Computed values

bixbyite scandia, V_Sc–Al_Sc complex, most favourable atomic arrangement for each defect charge by HSE (remark: the supercell may bias an open shell's anisotropy; not checked against measurements) -> ΔE^f (q = 0, hydrostatic, ΔV/V0 = -1.5%) -84 meV, ΔE^f (q = 0, hydrostatic, ΔV/V0 = +1.5%) 62 meV, change in defect formation energy at -2% biaxial strain in the (001) plane, most favorable orientation, charge state 0 -201 meV, change in defect formation energy at +2% biaxial strain in the (001) plane, most favorable orientation, charge state 0 -11 meV, strain-induced shift in formation energy for the lowest-energy defect orientation, uniaxial stress along [110], -1% strain, q = 0 -88 meV, strain-induced shift in formation energy for the lowest-energy defect orientation, uniaxial stress along [110], +1% strain, q = 0 -30 meV
β-ZrF4(100) with one added ZrF4 unit, reaction Zr(OH)* + F* + H2O(g) → Zr(OH)2* + HF(g) at the added Zr atom (originally bonded to 6 F), 1.54 nm² cell by r²SCAN+rVV10 (remark: not checked against measurements) -> reaction energy of ligand uptake 0.20 eV
Ti2AlN [P63/mmc], Sb migration by the vacancy mechanism, on Al's site, paired with a vacancy of Al by RPBE on r²SCAN geometries (remark: not checked against measurements) -> solute–vacancy binding energy (positive = attractive) 0.40 eV
C_O near the a-Al2O3/a-InGaZnO4 interface, 6.3 Å into the a-InGaZnO4 from interface 2 by r²SCAN (remark: one site in one model; one charge is only metastable; the defect moves or rebonds away from this site; includes a wider rearrangement of the stack; an unsure charge correction; its depth differs with its charge; the same calculation in HSE06 missed its lab check) -> +6/+4 trap level above the valence band edge of amorphous InGaZnO4 4.15 eV
4H-SiC(0001), with one H on each top Si atom, etch step (*C)3Si• + BCl3(g) → (*C)3SiCl + BCl2(g) (the dangling bond taking Cl from BCl3), 0.98 nm² cell by transition-state theory on rev-vdW-DF2//r²SCAN+rVV10 (remark: r2SCAN+rVV10 missed its lab check on barriers; on the hexagonally stacked one of this polytype's two terraces; semilocal DFT tends to lower or remove radicals' barriers) -> log base 10 of the number of barrier crossings per second per open site from the gas at 25 °C and 1 Torr -2.8, log base 10 of the number of barrier crossings per second per open site from the gas at 250 °C and 1 Torr -0.7, log base 10 of the number of barrier crossings per second per open site from the gas at 600 °C and 1 Torr 0.6, log10 of the rate constant in s⁻¹ for reaction from the adsorbed state at 25 °C 3.4, log10 of the rate constant in s⁻¹ for reaction from the adsorbed state at 250 °C 7.2, log10 of the rate constant in s⁻¹ for reaction from the adsorbed state at 600 °C 9.3
monoclinic ZrO2 [P21/c], Sr on Zr's site, net spin 1 μB at charge -1 and 0 μB at charge -2 by r²SCAN (remark: one charge is never the lowest (negative U); the host also self-traps holes; such energies were too low in their lab check) -> vertical photoionization energy for hole emission from charge state -1 1.84 eV
hexagonal lanthana [P-3m1, No. 164], Zr_La–Y_La complex, most favourable atomic arrangement for each defect charge by DD-r²SCAN (remark: not checked against measurements) -> charge-state +1 relaxation volume, Fermi level pinned to the valence band edge -10.2 Å^3, defect relaxation volume in charge state +1 at EF = E_CBM -9.7 Å^3, strain derivative of the defect formation energy, dE_f/dε, for biaxial tension in the (001) plane, q = +1, EF at the VBM 233 meV/%, strain derivative of the defect formation energy for uniaxial stress along [100] (tensile strain positive), charge state +1, EF at the VBM, minimum over defect orientations 41 meV/%, max. dE_f/dε over orientations (uniaxial stress ∥ [100], tensile ε > 0, q = +1, EF = E_VBM) 47 meV/%
the aqueous cleavage of the Si-N bond of Si(NHSiH3)(NH2)2-NH2 (a cluster model of silicon nitride) by H2PO4⁻, 3 further explicit waters, etchant at 1 mol/L, associative path by r²SCAN-D4/SMD//B3LYP-D4 (remark: this method missed its lab check; the change with temperature is unreliable; ωB97M-V's Si-N barriers are far below those from measured etch rates) -> decadic logarithm of the Eyring–Polanyi rate per bond in s⁻¹ at 80 °C with etchant at 1 mol dm⁻³ 7.5, decadic logarithm of the Eyring–Polanyi rate per bond in s⁻¹ at 160 °C with etchant at 1 mol dm⁻³ 6.7